{"formula": "near-interfacial Si DB (three back bonds to C) with added O in model 3 of a stack of SiO2 on {0001}-oriented 4H-SiC", "case": "0.7 Å into the 4H-SiC from interface 1, the Si face, (0001), of 4H-SiC against SiO2", "xc": "HSE06", "remark": "one site in one model; a lower structure may be missing; this method missed its lab check", "thermodynamic transition level ε(0/-1) relative to the 4H-SiC valence band maximum [eV]": 0.82}